Formula, Space group, Case, Functional, Remark, Result
"hydroxylated monoclinic HfO2(-111), with 2.3 terminal OH and 2.3 bridging OH per nm²", -, "band of the Al-O stretch of O bonded to Al and two Hf (mixed with the skeletal bend at Hf bonded to six O; one mode per cell) at the reacting site after the step O-H* + AlEt3 → O-AlEt2* + C2H6, 1.3 nm² cell", r2SCAN+rVV10, such values missed their lab check in r2SCAN+rVV10; the product may have lower forms, harmonic normal-mode frequency 766 cm⁻¹; ω_harm (D in place of H) 776 cm⁻¹
beta-Ga2O3, C2/m, "Li on Ga's site next to a vacancy of O, on the Ga site with 6 O neighbours at a mean 2.00 Å and the O site with 3 Ga neighbours at a mean 1.87 Å, net spin 1 μB at charge -1 and 0 μB at charge -2, in a metastable form at charge -1", r2SCAN meta-GGA, one charge is never the lowest (negative U); such values missed their lab check, "reorganisation energy λ for q = -1, starting at the q = -2 equilibrium geometry 1.07 eV; HR factor, q = -1, starting at the q = -2 geometry 34; effective phonon frequency ħΩ for charge state -1 in the -1/-2 configuration coordinate diagram 25 meV; reorganisation energy λ for q = -2, starting at the q = -1 equilibrium geometry 1.29 eV; HR factor, q = -2, starting at the q = -1 geometry 34; effective phonon frequency ħΩ for charge state -2 in the -1/-2 configuration coordinate diagram 32 meV"
reaction Ni(CH2CHCH2)(Cp)* → Ni(Cp)* + CH2CHCH2* on Si-terminated NiSi2(111) precovered with 7.8 Cl per nm², -, 1.15 nm² cell, rev-vdW-DF2, "the surface itself rearranges; the layer rearranges into a higher form than its reference, and a lower one may exist", "nickel-carbon distance in the activated complex (bond being broken) 2.91 Å; imaginary frequency of the transition state (magnitude, rigid slab) 76 cm⁻¹; transition-state net Bader charge of the adsorbate 0.05 e; zero-point energy contribution to the forward activation barrier -0.03 eV"
amorphous In-Ga oxide (In:Ga = 1:5), -, "Ga atom (bonded to 5 O; 3.92 Å from the defect) at an O vacancy (charge +2; the missing O was bonded to 1 In and 2 Ga; nearest metals Ga at 2.1 Å, Ga at 2.4 Å, In at 2.5 Å, Ga at 3.6 Å and Ga at 3.6 Å)", HSE06 on r2SCAN geometries, "such values missed their lab check; a learned potential made the glass; includes a lasting rearrangement of the glass; the sign means little, as η is near 1", ⁷¹Ga quadrupole coupling C_Q (eQV_zz/h) 13.5 MHz
aqueous cleavage of the Si-O bond of Si(OH)3-OSO2OH (a cluster model of SiO2 in sulfuric acid) by water (helped by NH3), -, "3 further explicit waters, etchant at 1 mol/L, associative path", ωB97M-V/C-PCM//B3LYP-D4, this method missed its lab check; the change with temperature is unreliable, log10 of the pseudo-first-order Eyring rate constant per bond in s⁻¹ at 80 °C and 1 mol/L etchant 5.9
reaction MoCl4* → MoCl3* + Cl* on Si-terminated Mo3Si(110) precovered with 7.4 CH3 per nm², -, 1.35 nm² cell, r2SCAN+rVV10//rev-vdW-DF2, "the same calculation in rev-vdW-DF2 missed its lab check on clean surfaces' barriers; the layer has a lower arrangement that the search missed; the layer rearranges into a higher form than its reference, and a lower one may exist; it binds differently on the clean surface", "TS energy shift, covered minus clean surface, gas-referenced 3.70 eV"
Ge–Si oxidation reaction between HO2⁻ and the GeH2F–SiH3 molecular cluster model of SiGe in aqueous solution, -, "3 further explicit waters, etchant at 1 mol/L, multistep oxidation", PBE0-D3(BJ)/SMD//B3LYP-D4, "this method missed its lab check; no saddle was found, so a constrained structure stands in for it", "ΔG(TS3, Ge–Si cleavage) vs. separated reactants at 25 °C 12.3 kJ/mol"
"H-covered Ru(0001) (θ = 1 ML, fcc sites)", -, "C atom (bonded to 3 H and C; one of 2 alike) of intact adsorbed SiH3(NEt2), coverage 0.99 per nm²", r2SCAN+rVV10, -, C–H bond length 1.09 Å; bond length d(C-C) 1.52 Å; vertical offset Δz from the highest non-H atom of the pre-adsorption surface 3.8 Å
Q³ α-cristobalite SiO2(101) surface (4.9 SiOH nm⁻²), -, "band of the Si-O stretch of OH bonded to Si (one mode per cell) at the reacting site after the step O-MoCl4* + H2S → O-MoCl3(SH)* + HCl (earlier: MoCl5 binds at O-H and loses Cl as HCl), 1.6 nm² cell", r2SCAN+rVV10, the product may have lower forms, average length of the stretching bonds 1.629 Å; Cartesian interatomic force constant along the bond 26.3 eV/Å²; participation of the named motion in the band 69 %
wurtzite AlN, P63mc, "Si on Al's site next to a vacancy of N, charge -3, spin 1/2, about Cs symmetry, nucleus: Al with 4 N at 1.83 to 2.03 Å, 2.77 Å from the atom with the most spin", DD-PBE0 on HSE06 geometries, -, net spin within the atom's Voronoi cell -0.002 electrons
amorphous In-Zn mixed oxide with a molar In-to-Zn ratio of 1:5, -, "O atom (bonded to 2 In and 2 Zn; 3.12 Å from the defect) at an O vacancy (charge 0; the missing O was bonded to 1 In and 3 Zn; nearest metals In at 2.1 Å, Zn at 2.2 Å, Zn at 2.5 Å, Zn at 2.7 Å and Zn at 3.1 Å)", r2SCAN meta-GGA, such values missed their lab check; a learned potential made the glass; it may ionize in a larger cell, oxygen-17 quadrupolar coupling C_Q 2.89 MHz; EFG tensor asymmetry 0.77
splitting of chemisorbed CH3CNCH3 into adsorbed CH3NCCH2 and a hydrogen adatom on Al-terminated Ni2Al3(10-11), -, -, RPBE//rev-vdW-DF2, -, activation energy (Ea) relative to the adsorbed reactant state 1.23 eV
ordered Ga0.75Al0.25P, "P-43m, No. 215", "oxygen interstitial, an ordered alloy", r2SCAN meta-GGA, -, "net atomic charge of O from Bader analysis, defect charge state 0 -1.66 e; net atomic charge of O from Bader analysis, defect charge state -2 -1.48 e"
silicon, -, "selenium–tellurium defect pair (Se_{Si}–Te_{Si}), net spin 0 μB at charge +2 and 1 μB at charge +1", HISS, such values missed their lab check, "reorganisation energy λ for q = +2, starting at the q = +1 equilibrium geometry 0.04 eV; HR factor, q = +2, starting at the q = +1 geometry 1.7; effective phonon frequency ħΩ for charge state +2 in the +2/+1 configuration coordinate diagram 21 meV; reorganisation energy λ for q = +1, starting at the q = +2 equilibrium geometry 0.03 eV; HR factor, q = +1, starting at the q = +2 geometry 1.6; effective phonon frequency ħΩ for charge state +1 in the +2/+1 configuration coordinate diagram 21 meV"
bare Mo(110) surface, -, "surface Mo atom (bonded to 10 Mo, and to Ti and I of the adsorbate; level with the adsorbate-free surface's top heavy atom; one of 2 alike) beside intact adsorbed TiI4, coverage 0.89 per nm²", PBEsol ΔSCF on r2SCAN+rVV10 geometries, "its lab check passed, but had no case like this; partly dissociated, with a bond stretched by over 18%; at best metastable, as a reacted form is lower", "Mo 3d5/2 BE (vs. EF, one-point calibration to experiment) 227.50 eV; XPS chemical shift of Mo 3d5/2 from the substrate component -0.39 eV"
boron nitride, "F-43m, No. 216", "beryllium–magnesium defect pair (Be_{B}–Mg_{B}), charge -1, spin 1/2, about Cs symmetry, nucleus: N with 3 B at 1.50 to 1.52 Å and 1 Mg at 1.85 Å, 2.96 Å from the atom with the most spin", HSE06 hybrid DFT, -, integrated p spin density inside the atomic PAW sphere 0.025 electrons
amorphous Ga-Zn oxide (Ga:Zn = 1:1), -, "Ga atom (neighbours O at 1.80, 1.82, 1.85 and 1.98 Å; nearest metal Ga at 2.72 Å; 2.71 Å from the defect) at an O vacancy (charge +2; the missing O was bonded to 2 Ga and 1 Zn; nearest metals Ga at 2.7 Å, Ga at 3.2 Å, Ga at 3.3 Å, Zn at 3.4 Å and Ga at 3.5 Å)", HSE06 ΔSCF on r2SCAN geometries, "not checked against measurements; a learned potential made the glass; includes a lasting rearrangement of the glass; without the cell's charged background, about 0.2 eV higher per unit of positive charge", Ga 2p XPS binding energy shift vs. the mean over Ga atoms in the defect-free film 0.61 eV
a-In–Ga–Zn–O with cation ratio In:Ga:Zn = 1:3:2, -, "O atom (of a hydroxyl; neighbours Ga at 1.98 Å (which has 3 O), Ga at 2.14 Å (5 O), In at 2.26 Å (5 O); H at 0.973 Å; 0.97 Å from the defect) at interstitial H (charge -1; as a hydroxyl; nearest metals Ga at 2.4 Å, Ga at 2.7 Å, Ga at 2.7 Å, Zn at 2.7 Å and Zn at 2.7 Å)", LAK on r2SCAN geometries, "such values missed their lab check; a learned potential made the glass; metals trap two of the electrons, and in HSE06 such forms are almost never as stable as charge +1; includes a lasting rearrangement of the glass", oxygen-17 quadrupolar coupling C_Q -5.98 MHz; EFG tensor asymmetry 0.39
HfSiO4, I41/amd, "Cu on Hf's site, charge 0, spin 3/2, about Cs symmetry, nucleus: O with 1 Si at 1.63 Å, 1 Cu at 1.99 Å and 1 Hf at 2.14 Å, 1.99 Å from the atom with the most spin, mean of 2 alike", HSE06 hybrid DFT, "a lower, rearranged state exists; the ground state is unsure", integrated p spin density inside the atomic PAW sphere 0.209 electrons
Al(hfac) adsorbed on Al-terminated θ-CuAl2(001) precovered with 8.2 F per nm², -, "1.83 nm² cell, hfac: hexafluoroacetylacetonate", rev-vdW-DF2, the surface itself rearranges; may include a further rebuilding of the surface, ΔΦ (after minus before adsorption) -0.04 eV; highest adsorbate normal-mode frequency (harmonic approximation) 3129 cm⁻¹
a-In–Ga–Zn–O with cation ratio In:Ga:Zn = 2:1:2, -, "Ga atom (with a share of the trapped electrons; neighbours O at 1.86, 1.89 and 1.94 Å; nearest metal In at 2.69 Å; 1.48 Å from the defect) at an O vacancy with one H 3.2 Å away (charge -1; as H on metal; the missing O was bonded to 1 In, 1 Ga and 2 Zn; the metals nearest to the vacant site are Ga at 1.5 Å, In at 1.9 Å, Zn at 2.2 Å, In at 3.0 Å and In at 3.6 Å)", LAK on r2SCAN geometries, "such values missed their lab check; a learned potential made the glass; metals trap two of the electrons, and in HSE06 such forms are almost never as stable as charge +1; the sign means little, as η is near 1", ⁷¹Ga quadrupole coupling C_Q (eQV_zz/h) -16.8 MHz; EFG tensor asymmetry 0.83
HMe-amd* → Me-amd* + H* on the Al/Ru-terminated RuAl(110) surface, -, "HMe-amd: N,N'-dimethylacetamidine, Me-amd: N,N'-dimethylacetamidinate", RPBE//rev-vdW-DF2, not checked against measurements, reaction energy with each species adsorbed separately -0.58 eV
Cu3Al, "Pmmn, No. 59", "free-standing 0.47 nm diameter [100] nanowire, with the a axis shorter than b, 6 atoms per repeat, as Al2Cu4", RPBE on rescaled r2SCAN geometries, this method missed its lab check on elements' work functions, work function 3.86 eV
amorphous InGaZnO4 with a surface OH density of 6.9 nm⁻², -, "surface O atom (bonded to H and In, and to Al of the adsorbate; 0.7 Å above the adsorbate-free surface's top heavy atom) beside the adsorbed product of the step O-H* + O-AlCl2* → (O)2AlCl* + HCl (earlier: AlCl3 monomer binds at O-H and loses Cl as HCl), coverage 0.86 per nm²", r2SCAN+rVV10, "one small patch, and a learned potential made the glass; the surface is metastable, as it has a lower form; the product may have lower forms", O–H bond length 0.96 Å; O–In bond length 2.25 Å; r(O_surf–Al_ads) 1.76 Å